DFT results

When an IrTc(10-10) slab (P-6m2) is calculated with r2SCAN, the surface energy γ is 3.13 J/m^2.

We ran HSE06+D3 on LuW7S16 (R3m) and found that its density is 7.89 g/cm3 and its decomposition energy (negative if stable) is 182 meV atom⁻¹.